Computed values

[mBJ] HfO2 [Pca21]: electron effective mass m* = 2.40 m₀